formula	symmetry	system	theory	remark	result
CuPt-ordered InGaP2 (11-20) surface	R3m	film thickness 4.0 Å	LDA	-	ionisation energy 5.74 eV
B20 RuGe	P213	-	PBEsol	-	mean atomic volume 14.1 Å³ per atom
rock-salt hafnium(IV) carbide (001) surface	-	film thickness 16.3 Å	PBE	-	average distance from each atom to its closest neighbor 2.283 Å; separation of the film's two opposite outermost atomic planes 13.96 Å; minimum interatomic distance 2.220 Å
NbMoSe4	P-6m2	vanadium substituting for Mo, substituted fraction x = 1/4	PBE+D3(BJ)	doubtful	DOS within ~0.4 eV of EF 0.527 states/eV per atom